| Crystal | Space group | System | Method | Remark | Highest-frequency Γ mode without LO–TO splitting [cm-1] |
|---|---|---|---|---|---|
| YGaCu2Te4 | P2/m | - | PBEsol | without LO-TO splitting | 191 |
| GaLaPd₂ | R3̄m | constrained to the LaNi₂Ga lattice | PBEsol | without LO-TO splitting | 258 |
| B₅N₄P | Imm2 | - | r2SCAN | without LO-TO splitting | 1140 |
| SeSn₂Te | R3̄m | - | r2SCAN | without LO-TO splitting | 146 |